{"compound": "GaOTi3", "space_group": "Cmcm", "system": "Nb-on-Ti substitution (site 2 of 2), 1 out of 18", "method": "DFT-r2SCAN", "electronic density of states near the Fermi level (within about 0.4 eV) [states/eV per atom]": 0.605}